the barium vanadium oxide Ba₂V₅O₉ (P4/mmm, No. 123) was studied in DFT (PBEsol), where its energy of formation equals -2.58 eV per atom.